[DFT-PBEsol] Cs4Cl3Br in Cmmm: theoretical largest eigenvalue gap in the neighborhood of the Fermi level = 4.629 eV, theoretical E_gap (HOMO-LUMO) = 4.629 eV
[rVV10] Sc2CF2 in P-3m1, #164: GH = 59.04 GPa, Hill-averaged Young's modulus = 142.6 GPa, second-order elastic constant C11 = 255.6 GPa, second-order elastic constant C12 = 73.17 GPa, second-order elastic constant C13 = 56.82 GPa
[HSE12] Mn4Co3Ni in I4/mmm, (100) surface, 4.0 Å film: theoretical bandgap energy = 0.0 eV
[DFT-PBEsol] BaPbI, sheet: valence band maximum below the vacuum level = 4.5 eV
[HSE12] WMoGe4, slab model of the (110) surface, approximately 9 Å thick, with V on the outermost Mo sites: D(E) averaged from about 0.2 eV below to about 0.2 eV above EF = 0.253 states/eV per atom, spin polarization ratio near the Fermi energy = -31.73 %, maximum site-projected spin moment = 2.661 Bohr magnetons
[rev-vdW-DF2] HfN in P6_3/mmc, #194, (10-10) surface, t_film = 10.8 Å: D(E) averaged from about 0.2 eV below to about 0.2 eV above EF = 0.378 states/eV per atom
[DFT-r2SCAN] FrNiBr3 in P63/mmc, neutral Fr interstitial, 30-atom cell: largest host-atom relaxation distance = 0.929 Å
[rigid-ion Morse (force field)] Zn2SnGeO6 in R3, #146: volume = 10 Å³ per atom
[SOGGA] IrCo2Pt in R-3m, #166, (11-20) surface, t_film = 7.9 Å (remark: doubtful: it includes the strain energy of another functional's geometry): specific surface energy = 2.9 J m⁻²
[TASK] Cs2OsCl6 in Fm-3m, #225, (110) surface, t_film = 10.8 Å: net spin moment = 0.2 μ_B/atom
[DFT-r2SCAN] CoNi5Ge2 in Pbam, #55: D(E) averaged from about 0.4 eV below to about 0.4 eV above EF = 0.545 states/eV per atom, spin polarization ratio near the Fermi energy = -29.04 %, maximum site-projected spin moment = 1.206 Bohr magnetons
[BEEF-vdW] Mn2FeB2 in P4/mbm, #127, (101) surface, t_film = 7.7 Å: net spin moment = 1.1 μ_B/atom